Computed values

bare TiN(100) vs. amorphous SiO2 (4.1 OH nm⁻²), initial uptake of MoCl5 after the inhibitor dichlorodimethylsilane (100 Pa; a layer with a one-molecule gap in each cell wherever it stays), precursor partial pressure 10 Pa by transition-state theory on r²SCAN+rVV10 (no better than guessing on published processes) (remark: this method missed its lab check on sticking probabilities; first steps on ideal surfaces, not a film's selectivity; one patch of a glass that a learned potential made; the slab has a lower form; this approach missed its lab check on selectivity; uptake on SiO2 may be too low; uptake on TiN(100) may be too high) → log10 of the uptake rate ratio, TiN(100) versus SiO2, 250 °C 1.0, log10 of the uptake rate ratio, TiN(100) versus SiO2, 400 °C 1.8